Simulation summary

compound, system, method, total spin population on the O atoms [electrons], total spin population on the S atoms [electrons], total spin population on the Si atoms [electrons]
α-quartz SiO2, "S incorporated on the O sublattice (S_O), charge state +1, total spin 1/2, approximate point group C1", DD-PBE0 on HSE06 geometries, 0.14, 0.87, -0.01